rev-vdW-DF2 gives adsorbed IrCl(CO)3 on IrAl(110) (mixed Al/Ir termination, Cl precoverage 5.9 nm⁻²) (lateral cell area: 1.02 nm²) (remark: the layer rearranges into a higher form than its reference, and a lower one may exist; an adsorbed state may be short-lived) a shortest interfacial Ir–Al bond, adsorbate Ir to surface Al of 2.52 Å, a shortest bond from adsorbate Ir to surface Ir of 2.87 Å, a shortest interfacial C–Ir bond, adsorbate C to surface Ir of 2.04 Å, a shortest interfacial Cl–Ir bond, adsorbate Cl to surface Ir of 2.54 Å, a shortest interfacial Cl–Al bond, adsorbate Cl to surface Al of 2.58 Å and a longest Ir–C bond in the adsorbed species of 2.02 Å.